Computed values

Q: What does rev-vdW-DF2 give for Hf substituting for one Si atom 0.6 Å below the Si-terminated (10-11) surface of MoSi2 in its hexagonal form?
A: The Hf z-coordinate relative to the top atoms of the clean slab (positive towards vacuum) is -0.12 angstrom, the shift of Hf from its lattice site is 0.49 angstrom, the shortest Hf–Si distance is 2.73 angstrom, the shortest Hf–Mo distance is 2.81 angstrom, the Bader effective charge of Hf is 1.18 e and the largest atomic displacement in the host lattice is 0.10 angstrom.